Q: What does DFT-HSE06 give for wurtz-stannite Cu2MgSiSe4?
A: The theoretical electronic band gap is 2.10 eV.

Task: estimate the DFT-r2SCAN result for LiPr4Sn8 (Pmm2) (remark: 4f levels left out).
Answer: theoretical electronic band gap 0.00 eV

Task: estimate the DFT-HSE06 result for IrVI6 (P-31m).
Answer: theoretical electronic band gap 1.78 eV

Task: estimate the DFT-HSE06 result for Zn4BeS5 (I-4).
Answer: theoretical electronic band gap 3.88 eV

Task: estimate the DFT-HSE06 result for Cs3AsS4 (I-43m).
Answer: theoretical electronic band gap 3.37 eV

Q: What does DFT-HSE06 give for Pb3TiO5 (Pmmn)?
A: The theoretical electronic band gap is 3.38 eV.

Q: What does r2SCAN+U give for LiFeOF2 (C2/c)?
A: The theoretical electronic band gap is 2.72 eV.

Q: What does DFT-HSE06 give for BaSr2(AsO4)2 (R-3m)?
A: The theoretical electronic band gap is 6.10 eV.

Q: What does DFT-HSE06 give for Bi2MoO6 (Cmce)?
A: The theoretical electronic band gap is 0.98 eV.
In experiments on Bi2MoO6 (Pca21), the band gap is 2.7 eV (approximate value).

Q: What does DFT-r2SCAN give for Bi3ScO6 (R-3)?
A: The theoretical electronic band gap is 2.36 eV.

Task: estimate the DFT-HSE06 result for SrH2Cl4 (Fdd2).
Answer: theoretical electronic band gap 7.01 eV

Task: estimate the DFT-HSE06 result for SiAsSe3 (R-3).
Answer: theoretical electronic band gap 1.78 eV